| Formula | Space group | Theory | Shear modulus [GPa] | Young's modulus of elasticity [GPa] |
|---|---|---|---|---|
| ZrScP | Pnma, No. 62 | DFT-r2SCAN | 60 | 153 |
| GdB2C2 | P4/mbm | DFT-r2SCAN | 131 | 317 |
| Re3VB2 | Fmm2, No. 42 | DFT-r2SCAN | 178 | 461 |
| ZnAuNb | P-6m2, No. 187 | DFT-r2SCAN | 62.6 | 167 |
| In3HgPt2Y3 | P-62m, No. 189 | DFT-r2SCAN | 41 | 108 |
| Ga2Ca3N4 | C2/c, No. 15 | DFT-r2SCAN | 71 | 177 |
| Ti6GaSn | P-6m2 | DFT-PBE | 33 | 91 |
| V5C4 | I4/m, No. 87 | DFT-r2SCAN | 166 | 406 |
| Ba3Tb2O5I2 | P42/mnm | r2SCAN+rVV10 | 30 | 74 |
| Pd13Te5 | I4/m, No. 87 | DFT-r2SCAN | 22 | 63 |
| BiIn6Mg2 | P-31m, No. 162 | DFT-PBE | 4 | 11 |
| ZrNi2Al3 | P6/mmm | DFT-r2SCAN | 99 | 244 |
| HfPbO3 | Imma, No. 74 | DFT-PBE | 76 | 197 |
| ZrCeF7 | P21, No. 4 | r2SCAN+U | 24 | 62 |
| AlGa2Co4Mn | I4/mmm, No. 139 | DFT-r2SCAN | 73 | 194 |
| TaNaS2 | P63/mmc, No. 194 | DFT-r2SCAN | 58.1 | 143 |
| Rb5InPb8 | R-3m | r2SCAN+rVV10 | 8 | 20 |
| HfOsAs | P-62m | DFT-r2SCAN | 77 | 207 |
| Mn3Ni5As4 | Pm | DFT-r2SCAN | 38 | 103 |
| IrLi4O5 | I4/m, No. 87 | DFT-r2SCAN | 63.4 | 151 |
| Ir3Se8 | R-3, No. 148 | DFT-r2SCAN | 63 | 155 |
| ZrSiO | P4/nmm, No. 129 | DFT-PBE | 110 | 272 |
| Sn2TlSbO8 | Immm, No. 71 | r2SCAN+rVV10 | 62 | 168 |
| ZnBeHf | P63/mmc, No. 194 | r2SCAN+rVV10 | 96.3 | 232 |